{"formula": "Y₂CS", "sg": "R-3m, rhombohedral", "xc": "HSE06, on the structure from r2SCAN", "high-frequency dielectric constant (HSE06)": 11.36}
{"formula": "α-Bi₂O₂(SeO₃)", "xc": "HSE06, on the structure from r2SCAN", "high-frequency dielectric constant (HSE06)": 4.43}
{"formula": "Na₂BrO(ClO₂)", "sg": "Pm, monoclinic", "xc": "HSE06, on the structure from r2SCAN", "high-frequency dielectric constant (HSE06)": 2.49}
{"formula": "Cs2BrCl5", "sg": "P21/m", "xc": "HSE06, on the structure from r2SCAN+rVV10", "high-frequency dielectric constant (HSE06)": 3.01}